Computed values

At the BEEF-vdW level, trigonal Mg2HfN2 (space group P-3m1) (compare: mixture) shows a DFT formation energy E_form (BEEF-vdW) of -1.014 eV/atom, a BEEF-vdW ensemble standard deviation of the formation energy of 0.202 eV/atom, an ensemble error estimate for the energy with respect to the mixture of competing phases of 9 meV per atom and a proportion of ensemble members predicting it to be more stable than the competing-phase mixture of 0.00 %.